compound & method & r$_{max}$(Mo–O), adsorbate-internal bonds [Å] \\
\hline
MoO2Cl2 adsorbed on Mo/Si-terminated tetragonal MoSi2(110) & rev-vdW-DF2 & 1.92 \\